Calculated properties

Au<sub>2</sub>CuSn<sub>3</sub> (space group Cmcm); DFT-HSE06 (remark: doubtful: it includes the strain energy of another functional's geometry); ΔH<sub>f</sub>: -0.08 eV/atom
Ti<sub>6</sub>C<sub>3</sub>O<sub>2</sub> (space group C2/m); DFT-HSE06; D(E) averaged from about 0.4 eV below to about 0.4 eV above E<sub>F</sub>: 0.276 states/eV per atom
Ag<sub>2</sub>PO<sub>4</sub> (space group I4/mmm), neutral missing silver atom, supercell size: 28 atoms; DFT-HSE06; D(E) averaged from about 0.4 eV below to about 0.4 eV above E<sub>F</sub>: 0.304 states/eV per atom
Fe<sub>7</sub>B<sub>3</sub> (space group P6<sub>3</sub>mc), boron-site phosphorus, 1 out of 12; DFT-PBEsol; substitution energy E<sub>sub</sub>: -0.14 eV
Ag2Cu7 (space group I4/mmm), (101) surface, 10.9 Å film; DFT-r2SCAN; workfunction: 4.34 eV
Hf3ZrTi2N6 (space group P1), neutral Hf vacancy (site 2 of 3), 36-atom cell, from the pure elements; PET-OMAD-S (machine-learned potential); defect formation energy: 2.65 eV
(1 0 0)-oriented In<sub>3</sub>Al<sub>2</sub>AsSb<sub>4</sub> surface (space group I-4m2), 6.7 Å thick film; WC (remark: doubtful); workfunction: 4.53 eV
(1 0 1)-oriented NaTlO<sub>2</sub> surface (space group I4<sub>1</sub>/amd), 12.8 Å thick film; DFT-HSE06; ionisation energy: 5.41 eV
(1 1 0)-oriented Mg<sub>4</sub>IrCu surface (space group P4/mmm), 9.1 Å thick film; vdW-DF (remark: doubtful: it includes the strain energy of another functional's geometry); γ<sub>surf</sub>: 1.24 J m⁻²
AgHg<sub>2</sub>GaSeS<sub>3</sub> (space group Cm); DFT-r2SCAN; calculated band-gap energy: 0.42 eV
MgZn<sub>3</sub>S<sub>3</sub>Te (space group Pm), neutral missing sulfur atom (site 3 of 3), 32 atoms per supercell, pure elements as reference; DFT (LDA) (remark: doubtful: it includes the strain energy of another functional's geometry); defect formation energy: 4.13 eV
InSn2Te4 (space group I-42d), (110) surface, 7.4 Å film; DFT-HSE06; D(E) averaged from about 0.2 eV below to about 0.2 eV above E<sub>F</sub>: 0.306 states/eV per atom
CaTaN2 (space group R-3m), (11-20) surface, 9.4 Å film; DFT (LDA); calculated band-gap energy: 0.00 eV
ScAl<sub>3</sub>Se<sub>4</sub>Te<sub>2</sub> (space group C2); DFT-PBEsol; theoretical density: 4.776 g/cm3; avg. NN distance r<sub>NN</sub>: 2.571 angstrom; a-axis length: 6.448 angstrom; lattice parameter b: 12.28 angstrom; c: 6.431 angstrom; angle β between the conventional lattice vectors a and c: 107.9 °
Hg<sub>2</sub>Zn<sub>5</sub>Se<sub>7</sub> (space group Imm2), mercury-site copper, 1 out of 4; DFT-PBEsol; substitution energy E<sub>sub</sub>: 0.50 eV
(10-10)-oriented La<sub>2</sub>Cu<sub>6</sub>P<sub>3</sub> surface (space group P-62m), 18.5 Å thick film; r2SCAN+SOC; workfunction: 2.75 eV
Y4SiSbTe2 (space group P2/m); DFT (LDA) (remark: doubtful: it includes the strain energy of another functional's geometry); ΔH<sub>f</sub>: -1.27 eV/atom
Ti3InN (space group R-3m); DFT-HSE06; calculated energy gap between occupied and unoccupied states: 0.000 eV
Mg<sub>3</sub>AgIn<sub>12</sub> (space group P4/mmm), neutral silver-on-magnesium antisite (site 2 of 2), supercell size: 32 atoms; GAM; D(E) averaged from about 0.4 eV below to about 0.4 eV above E<sub>F</sub>: 0.434 states/eV per atom
CsTlK<sub>2</sub>S<sub>2</sub> (space group Pmn2<sub>1</sub>); DFT-PBEsol; harmonic average of the effective mass of holes over crystal directions: 1.158 m0; median of the energy distribution of optical transitions: 4.477 eV
Cd<sub>5</sub>Hg<sub>7</sub>S<sub>10</sub>Se<sub>2</sub> (space group Pm); Stillinger-Weber (force field); shear modulus (VRH average): 29.33 GPa; E<sub>Hill</sub>: 76.15 GPa; maximum phonon frequency at Γ (simulation cell): 363.4 cm-1; mixing enthalpy with respect to R3m Cd<sub>6</sub>S<sub>5</sub>Se and R3m Hg<sub>6</sub>S<sub>5</sub>Se: 0.176 meV/atom; Voigt-Reuss-Hill Poisson ratio ν<sub>VRH</sub>: 0.298; longitudinal wave speed c<sub>L</sub> in a polycrystal: 3.919 km s⁻¹
Ca<sub>2</sub>Pd (space group P31m), palladium-site nickel (site 2 of 2), 1 out of 9; r2SCAN+rVV10; substitution energy E<sub>sub</sub>: 1.71 eV
Rh4NiZnIn2 (space group #123), Hg-for-Zn substitution, site fraction 1/4; DFT-r2SCAN; D(E) averaged from about 0.4 eV below to about 0.4 eV above E<sub>F</sub>: 0.487 states/eV per atom; spin polarization near E<sub>F</sub>: -37.29 %; net μ<sub>spin</sub> per cell: 8.366 Bohr magnetons; highest spin moment of any atom: 1.150 Bohr magnetons
Sr2ScO3Cl (space group P4/nmm), (100) surface, 4.1 Å film; DFT-HSE06; γ<sub>surf</sub>: 0.66 J m⁻²